First-principles data

According to r²SCAN+U, Ba4 Cu2 O7 (P21/c, no. 14) has an average linear thermal expansion coefficient at 300 K from r2SCAN+U in the full quasi-harmonic approximation of 14.1 10⁻⁶/K and a r²SCAN+U fraction of the positive part of CTE(300 K) compensated by modes with γ_i < 0 of 0.00 %.